At the PBE+D3(BJ) level, a sheet of vanadium telluride VTe₂ (two layers, parallel, Te over a deeper Te) shows a vacuum work function of 4.57 eV.